Mg₁₅SnTe₁₆ (I4̄3m, #217) by r²SCAN → mean atomic volume 34 Å³ per atom
Ta₇Nb₆Te₂₆ (R3̄c, #167) by r2SCAN+D4 → mean atomic volume 29 Å³ per atom